Simulation summary

Pd3Ni2 (C2/c), (010) surface, 13.1 Å film by r2SCAN -> surface energy 1.91 J/m²
Hf4ZrC2N3 (C2/m), (100) surface, 9.3 Å film by r2SCAN -> surface energy 2.92 J/m²
monoclinic K2CdCl4 (1 0 0) (C2/m, No. 12), 5.7 Å film by r2SCAN+D3(BJ) -> surface energy 0.33 J/m²
cubic NaCdAs (1 1 0) (F-43m, No. 216), 9.2 Å film by HSE06 (remark: doubtful: it includes the strain energy of another functional's geometry) -> surface energy 0.35 J/m²
MnN (I4/m), (110) surface, 15.8 Å film by HISS (remark: doubtful: it includes the strain energy of another functional's geometry) -> surface energy 0.94 J/m²
rhombohedral SrPuO4 (11-20) (R-3m, No. 166), 3.9 Å film by HSE06 (remark: doubtful: it includes the strain energy of another functional's geometry) -> surface energy 0.32 J/m²
3R-ScAgO2 (11-20), 9.6 Å film by r2SCAN -> surface energy 1.16 J/m²
Li2AgAsS4 (I-42m), (100) surface, 5.5 Å film by MACE-MPA-0+D3(BJ) (machine-learned potential) -> surface energy 0.69 J/m²